Calculated properties

Task: estimate the MACE-MPA-0 (machine-learned potential) result for trigonal Sn13Si3 (space group P3m1).
Answer: formation energy per atom 0.09 eV atom⁻¹